crystal, symmetry, system, method, remark, conduction-band effective mass [m_e], experiment
Ruddlesden–Popper Sr3Ti2O7, "I4/mmm, No. 139", -, LAK, -, 0.69, -
wurtzite AlSb, P63mc, -, optB88-vdW, -, 0.15, AlSb (F-43m): electron mass = 0.3 m_e (approximate)
trigonal Ga2AlN3, "P3m1, No. 156", -1.5% equibiaxial strain in (0001), PBEsol, -, 0.23, -
cubic Mg3PbF8, "Pm-3m, No. 221", -, PBE, -, 0.78, -
rhombohedral In2GaAlO6, "R3, No. 146", -, r2SCAN, -, 0.25, -
tetragonal barium calcium tungsten oxide, "I4/m, No. 87", "(110)-plane biaxial strain: +2.4%, cell clamped out of plane", GLLB-SC, doubtful, 1.30, -
trigonal InSc5N6, "P-3m1, No. 164", -, PBE, -, 0.34, -
cubic double perovskite MgSr2TeO6, -, -, r2SCAN, -, 0.40, -
tetragonal RbKBrI, "P4/mmm, No. 123", "(001)-plane biaxial strain: +3.6%, cell clamped out of plane", r2SCAN, -, 0.39, -
rhombohedral BaSnTe2, "R-3m, No. 166", -, GLLB-SC, -, 0.24, -
monoclinic Ag2GeS3, "Cc, No. 9", -, PBEsol, doubtful: the gap is so narrow that the bands may be inverted, 0.08, -
monoclinic InGa3Al2N6, "Cm, No. 8", under uniaxial strain of -1% in the [010] direction, PBEsol, -, 0.19, -